{"compound": "3R-MoS2", "space_group": "R3m", "system": "+0.75% biaxial strain in the (0001) plane", "method": "LDA", "softest optical mode frequency at q = 0 (negative if unstable) [1/cm]": 292.8}
{"compound": "hexagonal ordered W0.5Mo0.5Se2", "space_group": "P-6m2, #187", "system": "+1.6% equibiaxial strain in (0001), other strain components zero", "method": "LDA", "m_h* (harmonic average over directions) [m_0]": 0.815, "total energy per atom referenced to zero strain [meV per atom]": 6.897, "mean in-plane stress σ_∥ (positive = tensile) [GPa]": 3.714}
{"compound": "hexagonal GeC3", "space_group": "P-6m2, #187", "method": "PBE+D3(BJ)", "remark": "doubtful", "stiffness matrix element C11 [GPa]": 370.6, "stiffness matrix element C12 [GPa]": 368.9, "stiffness matrix element C13 [GPa]": -2.30, "stiffness matrix element C33 [GPa]": 25.34, "stiffness matrix element C44 [GPa]": -0.25}
{"compound": "rhombohedral strontium titanate", "space_group": "R3m, #160", "method": "PBEsol", "remark": "doubtful: the cell is unstable against strain in DFT", "K_0 [GPa]": 164, "observed": "SrTiO3 (perovskite, cubic, Pm-3m): bulk modulus 174.1 GPa (298 K, adiabatic, from single-crystal elastic constants, ultrasonic pulse)"}
{"compound": "monoclinic GdGa2AlO6", "space_group": "Cm, #8", "system": "keeping the InGa2AlO6 lattice", "method": "PBEsol", "theoretical E_gap [eV]": 2.75}
{"compound": "HfTaTi2O8", "space_group": "Cmmm", "method": "TPSS", "remark": "doubtful: it includes the strain energy of another functional's geometry", "formation energy [eV per atom]": -3.08}
{"compound": "Pb3SnO4", "space_group": "Pm", "system": "+2% biaxial strain in the (001) plane, other dimensions held", "method": "HSE06@PBE", "theoretical E_gap [eV]": 2.48}
{"compound": "monoclinic ordered AlP0.2As0.4Sb0.4", "space_group": "Cm, #8", "system": "+1.2% uniaxial strain parallel to [001]", "method": "r2SCAN", "remark": "doubtful", "m_h* (harmonic average over directions) [m_0]": 0.346}
{"compound": "tetragonal SrMg2N2", "space_group": "P4mm, #99", "system": "-0.5% uniaxial strain parallel to [100]", "method": "GW (G0W0@PBE)", "theoretical smallest valence-to-conduction band gap at the same k-point [eV]": 2.129}
{"compound": "bcc Fe", "space_group": "Im-3m", "system": "started as bcc", "method": "PBEsol", "K_0 [GPa]": 229, "observed": "bulk modulus 168.3 GPa (300 K)"}
{"compound": "orthorhombic ordered GeHf0.5Ti0.5O3", "space_group": "Pmm2, #25", "method": "HSE06", "theoretical E_gap [eV]": 2.61}
{"compound": "hexagonal ordered Ta0.5Nb0.5P", "space_group": "P-6m2, #187", "system": "+2.25% equibiaxial strain in (0001), other strain components zero", "method": "PBEsol", "average nearest-neighbor distance ⟨d_NN⟩ [angstrom]": 2.554, "minimum distance from Nb to its nearest neighbors [angstrom]": 2.554, "first-shell Nb bond distance (max.) [angstrom]": 2.554}
{"compound": "Cd6S5Te", "space_group": "P3m1", "method": "LAK", "theoretical E_gap [eV]": 0.32}
{"compound": "trigonal In3GaN3As", "space_group": "P3m1, #156", "system": "under +1.5% shear between [0001] and [11-20]", "method": "GFN1-xTB (tight binding)", "softest optical mode frequency at q = 0 (negative if unstable) [1/cm]": 23.32}
{"compound": "Be2TaVB2", "space_group": "P-6m2", "method": "LDA", "electronic DOS in a window of about ±0.2 eV centered on the Fermi energy [states/eV per atom]": 0.132}
{"compound": "monoclinic OsIrSe4", "space_group": "P2/m, #10", "method": "rVV10", "minimum distance from Os to its nearest neighbors [angstrom]": 2.527, "first-shell Os bond distance (max.) [angstrom]": 2.540}